Computed values

With HSE06, we obtain for YbNi2Si2 in I4/mmm an E_f of -0.64 eV atom⁻¹.

With r2SCAN, we obtain for orthorhombic ordered Si0.5Ge0.5 in Pmma (+1.5% biaxial strain in the (010) plane) an atomic volume of 21.8 Å3/atom.